HSE06 predicts that an interstitial Ru atom in α-AlF₃ (R3̄c, #167) (remark: a lower state may be missing; less sure for a partly filled d or f shell; the host's gap may be too narrow; this method missed its lab check) has an E(2+/+) - E_VBM of 4.67 eV, an E_CBM - E(2+/+) of 5.86 eV, an E(+/0) - E_VBM of 8.04 eV, an E_CBM - E(+/0) of 2.50 eV, an E(0/-) - E_VBM of 8.48 eV and an E_CBM - E(0/-) of 2.06 eV.

DD-r2SCAN predicts that Ga on Si's site next to a vacancy of C in 4H-SiC (P63mc) (on the hexagonal site of Si and the quasi-cubic site of C, net spin 1 μB at charge 0 and 0 μB at charge -1, in a metastable form at charge 0) has an E(0/-) - E_VBM of 2.67 eV and an E_CBM - E(0/-) of 0.83 eV.

DD-RSH-CAM predicts that La on Hf's site in HfO2 (Pca21) (remark: less sure for a partly filled d or f shell; this method missed its lab check) has an E(0/-) - E_VBM of 1.47 eV and an E_CBM - E(0/-) of 5.63 eV.

r2SCAN with HSE06 band edges gives an As-for-O substitution in zircon (ZrSiO₄) (remark: the host's gap may be too narrow; this method missed its lab check) an E(+/0) - E_VBM of 3.24 eV, an E_CBM - E(+/0) of 3.21 eV, an E(0/-) - E_VBM of 4.12 eV and an E_CBM - E(0/-) of 2.33 eV.

HISS gives Mn on La's site in hexagonal La2O3 (P-3m1) (net spin 2 μB at charge +4 and 1 μB at charge +3) (remark: the spin is unsure; may be a broken-symmetry spin state; the host itself traps this carrier about as well; this method missed its lab check) an E(4+/3+) - E_VBM of 0.94 eV and an E_CBM - E(4+/3+) of 4.95 eV.

rev-vdW-DF2 predicts that substitutional OH at the Se site in a freestanding InSe monolayer (remark: such values missed their lab check) has an E(+/0) - E_VBM of 0.99 eV, an E_CBM - E(+/0) of 0.47 eV, an ε(+1/0) − E_vac of -5.17 eV, an E(0/-) - E_VBM of 1.69 eV, an E_CBM - E(0/-) of -0.23 eV and an ε(0/-1) − E_vac of -4.47 eV.

rev-vdW-DF2 predicts that substitutional S on the W site of freestanding single-layer Janus WSSe (2H phase) (remark: an unsure charge correction; such values missed their lab check) has an E(-/2-) - E_VBM of 2.26 eV, an E_CBM - E(-/2-) of -0.51 eV and an ε(-1/-2) − E_vac of -3.38 eV.

DD-PBE0 on r2SCAN geometries predicts that an Al atom added to borophosphosilicate glass (3 B : 2 P : 14 Si) (mean over cells' lowest sites) (remark: not checked against measurements; the glass is a bond-switching model) has an E(3+/+) - E_VBM of 3.34 eV and an E(+/0) - E_VBM of 6.41 eV.

DD-PBE0 on r2SCAN geometries predicts that an extra In atom in amorphous Al2O3 (mean over cells' lowest sites) (remark: not checked against measurements; a learned potential made the glass) has an E(3+/+) - E_VBM of 3.77 eV and an E(+/0) - E_VBM of 5.70 eV.

r2SCAN predicts that Co interstitial in amorphous SiOCN with an H content of 11% (mean over cells' lowest sites) (remark: not checked against measurements; the glass is a bond-switching model) has an E(2+/+) - E_VBM of 0.70 eV, an E(+/0) - E_VBM of 1.69 eV and an E(0/-) - E_VBM of 3.24 eV.

DD-RSH-CAM gives an interstitial Mg atom in 2H-WSe₂ (remark: a lower state may be missing; a less sure level; may be too deep; this method missed its lab check) an E(+/0) - E_VBM of 1.26 eV and an E_CBM - E(+/0) of 0.25 eV.

HSE06 gives a vacancy of Ge in diamond-cubic Ge (Fd-3m) (net spin 2 μB at charge -2 and 1 μB at charge -3) (remark: the spin is unsure) an E(2-/3-) - E_VBM of 0.59 eV and an E_CBM - E(2-/3-) of 0.20 eV.

r2SCAN+rVV10 gives Te adatom on free-standing monolayer GaTe (remark: such values missed their lab check) an E(+/0) - E_VBM of -0.11 eV, an E_CBM - E(+/0) of 1.96 eV, an ε(+1/0) − E_vac of -5.65 eV, an E(0/-) - E_VBM of 2.07 eV, an E_CBM - E(0/-) of -0.22 eV and an ε(0/-1) − E_vac of -3.47 eV.

r2SCAN gives an Au–F defect pair (Au_Si–Fᵢ) in Si (net spin 1 μB at charge +1 and 2 μB at charge 0) (remark: it has rearranged away from the named sites; the spin is unsure; this method missed its lab check) an E(+/0) - E_VBM of 0.20 eV and an E_CBM - E(+/0) of 0.57 eV.

r2SCAN+rVV10 on r2SCAN geometries gives an extra In atom in hydrogenated amorphous silicon nitride (SiN:H) with 20% H (mean over cells' lowest sites) (remark: not checked against measurements; the glass is a bond-switching model; the guest binds to a flaw of the glass in some cells) an E(3+/+) - E_VBM of 0.28 eV and an E(+/0) - E_VBM of 2.61 eV.

DD-PBE0 on r2SCAN geometries gives Sb dissolved interstitially in amorphous silicon nitride SiN:H with 20% H (mean over cells' lowest sites) (remark: not checked against measurements; the glass is a bond-switching model; the guest binds to a flaw of the glass in some cells) an E(3+/2+) - E_VBM of 1.53 eV, an E(2+/+) - E_VBM of 1.90 eV, an E(+/0) - E_VBM of 2.65 eV and an E(0/-) - E_VBM of 3.18 eV.

HSE06 gives Mg on Ga's site next to interstitial H in β-Ga2O3 (C2/m) (in its lowest form at each charge) (remark: not checked against measurements) an E(+/0) - E_VBM of 0.50 eV, a pressure coefficient of ε(+1/0) − E_V of -8 meV/GPa and a pressure coefficient of the energy separation from the (+1/0) level up to the CBM of 55 meV/GPa.

HSE06 predicts that an interstitial B atom in InAl₇N₈ (Cm, #8) (an ordered alloy) (remark: a lower state may be missing; the host's gap may be too narrow; this method missed its lab check) has an E(3+/2+) - E_VBM of 2.29 eV, an E_CBM - E(3+/2+) of 2.26 eV, an E(2+/+) - E_VBM of 2.80 eV, an E_CBM - E(2+/+) of 1.75 eV, an E(+/0) - E_VBM of 3.80 eV and an E_CBM - E(+/0) of 0.75 eV.

dielectric-dependent range-separated hybrid r2SCAN predicts that a single Mo-for-N substitution at an inner site of unsupported monolayer MoSi₂N₄ (remark: such values missed their lab check) has an E(-/2-) - E_VBM of 3.01 eV, an E_CBM - E(-/2-) of -0.16 eV and an ε(-1/-2) − E_vac of -3.02 eV.

dielectric-dependent range-separated hybrid r2SCAN gives Na on Mo's site in free-standing monolayer 2H-MoS2 (remark: such values missed their lab check) an E(+/0) - E_VBM of 0.51 eV, an E_CBM - E(+/0) of 2.24 eV, an ε(+1/0) − E_vac of -6.15 eV, an E(0/-) - E_VBM of 1.42 eV, an E_CBM - E(0/-) of 1.34 eV and an ε(0/-1) − E_vac of -5.24 eV.

r2SCAN with HSE06 band edges gives an interstitial Ni atom in cubic BN (remark: a lower state may be missing; less sure for a partly filled d or f shell; an unsure finite-size correction; the host's gap may be too narrow) an E(2+/+) - E_VBM of 1.68 eV and an E_CBM - E(2+/+) of 4.11 eV.

r2SCAN with HSE06 band edges gives a Re-for-Zr substitution in ferroelectric orthorhombic ZrO₂ (remark: spin-orbit coupling matters here, and is left out; less sure for a partly filled d or f shell; the host's gap may be too narrow) an E(0/-) - E_VBM of 4.17 eV and an E_CBM - E(0/-) of 1.33 eV.

PBEsol on r2SCAN geometries gives a single interstitial Ru atom in a-Si₄O₅N₂ (mean over cells' lowest sites) (remark: not checked against measurements; a learned potential made the glass; this method may prefer other sites; inside a band) an E(3+/2+) - E_VBM of -0.63 eV.

HSE06 predicts that a C-for-O substitution in wurtzite BeO (remark: the host's gap may be too narrow) has an E(4+/3+) - E_VBM of 1.83 eV, an E_CBM - E(4+/3+) of 7.74 eV, an E(+/0) - E_VBM of 2.93 eV, an E_CBM - E(+/0) of 6.63 eV, an E(0/-) - E_VBM of 4.20 eV and an E_CBM - E(0/-) of 5.37 eV.